Computed values

formula, space group, case, theory, remark, result, measured
CsRbS, No. 131, -, HSE06, without LO-TO splitting, highest Γ-point phonon frequency 174 cm^-1, -
BaBiAsO6, No. 149, -, r2SCAN+D3(BJ)-ATM, doubtful, harmonic mean of the directional hole effective masses 5.625 m_e, -
Ba2LaTaO6, No. 148, uniaxial [1-100] strain of +2.4%, r2SCAN-L, doubtful: a reported test of magnetic order or of stability may not show what is said of it, energy difference ΔE with respect to the unstrained lattice 2.118 meV atom⁻¹, -
AgScSnO4, No. 82, -, HSE06, -, formation energy -1.8 eV atom⁻¹, -
Sr3PbO4, No. 38, ε_biax = +4.5% in the (100) plane, r2SCAN+rVV10+SOC, -, volume per atom 18 Å³/atom, -
MoNbW2C2, Pm, -, r2SCAN, -, electron-phonon coupling constant λ 0.418; electronic MFP λ_e (T = 300 K) 7.471 nm, -
YTiAu2Ge2, No. 156, -, r2SCAN, -, magnetization M 0.2 μB/atom, -
WVSiN, Pmm2, -, HSE06, -, density of states within about 0.2 eV of the Fermi energy 0.334 states/eV per atom; Fermi-surface average of v_F 4.141 10⁵ m/s, -
Ag3CuCl4, I-42m, -, r2SCAN+rVV10, -, theoretical minimum direct band gap 0.692 eV, -
HfV3P2, No. 107, ε_biax = +1.5% in the (110) plane, r2SCAN+SOC, -, volume per atom 14 Å³/atom, -
SnSe2, R-3m, at 3 GPa, LDA, -, theoretical E_g 0.0 eV, SnSe2 (P-3m1) at ambient pressure: band gap 1.0 eV
In4AsP3, Pm-3m, -, GFN1-xTB (tight binding), -, volume per atom 20 Å³/atom, -
aluminium niobate, No. 119, initial space group Imm2, AM05, -, relative energy E_rel (reference: I-4m2 structure) 0.00 meV atom⁻¹, -
RbMg2BO3Br2, R32, -, PBEsol, -, harmonic mean of the directional hole effective masses 2.175 m_e; G_VRH 12.07 GPa; isotropic Young's modulus in the Voigt–Reuss–Hill (VRH) scheme 32.04 GPa; elastic tensor component C11 79.09 GPa; elastic tensor component C12 29.52 GPa, -
Sc3Pt2Mg, No. 123, -, MS1, -, volume per atom 19 Å³/atom, -
Ta2NbRu, No. 123, -, r2SCAN, without LO-TO splitting, highest Γ-point phonon frequency 254 cm^-1, -
Mg4Cd3O7, No. 139, -, PET-OMAD-S (machine-learned potential), -, "elastic tensor component C44 64.76 GPa; polycrystalline Poisson's ratio ν (Hill average) 0.288; polycrystalline P-wave velocity 6.344 km/s; speed of sound (shear waves, polycrystal) 3.462 km/s; Debye temperature derived from elastic moduli 514.2 K", -
Ta2W2MoN5, No. 156, -, PET-OMat-S (machine-learned potential), -, bulk modulus K 344 GPa, -
MgCdSSe, P3m1, at 3 GPa, HSE06, -, theoretical minimum direct band gap 2.330 eV, -
HfRh, Pmma, -, HSE06, -, theoretical E_g 0.0 eV, "HfRh (phase not stated): band gap 0 eV (a metal, no gap)"
gallium antimonide, No. 166, -, PBEsol, -, "polycrystalline P-wave velocity 3.997 km/s; speed of sound (shear waves, polycrystal) 2.279 km/s; Debye temperature derived from elastic moduli 246.0 K", "GaSb (F-43m): longitudinal speed of sound 4.26 km/s (298 K), transverse speed of sound 2.52 km/s, Debye temperature 266 K"
AgAlO2, P63/mmc, +1% biaxial strain in the (0001) plane, PBEsol, -, "lowest optical-branch frequency at the BZ center (negative for an imaginary mode) 48.57 cm^-1; mean phonon thermal conductivity κ_ph at a temperature of 300 K 37.06 W/m-K; κ_L perpendicular to c at 300 K 37.91 W/m-K; c-axis phonon thermal conductivity κ_ph at T = 300 K 35.35 W/m-K; mean phonon thermal conductivity κ_ph at 300 K, excluding phonon-isotope scattering 37.49 W/m-K", -
CdSn3TeSSe2, No. 38, cell parameters taken from CdZn3TeSSe2, LDA, -, theoretical E_g 0.0 eV, -
B4N3P, Pm, -, r2SCAN, -, effective mass of electrons 0.43 m_e, -